{"compound": "monoclinic BaSrLaTaO6", "space_group": "Cm, monoclinic", "method": "PBEsol", "average high-frequency dielectric constant": 4.631, "static refractive index n(0) averaged over directions": 2.152}